Calculated properties

1. InB3P4 (space group P-43m), +2.4% uniaxial strain along [111], other dimensions held: PBE strain energy 5.933 meV/atom, uniaxial stress (+ tensile, − compressive) 5.290 GPa
2. monoclinic Au2P3 (space group C2/m, no. 12), +4.5% uniaxial strain along [001]: PET-OMat-S (machine-learned potential) strain energy 7.271 meV/atom, uniaxial stress (+ tensile, − compressive) 2.609 GPa
3. tetragonal Sc2InAlN4 (space group I-4m2, no. 119), -0.8% biaxial strain in the (100) plane: PBEsol strain energy 1.913 meV/atom, average in-plane normal stress (+ tensile, − compressive) -3.394 GPa
4. ilmenite-type MnSnO3 (space group R-3, no. 148), +1.5% uniaxial strain along [1-100], other dimensions held: PET-OMat-S (machine-learned potential) strain energy 2.159 meV/atom, uniaxial stress (+ tensile, − compressive) 3.648 GPa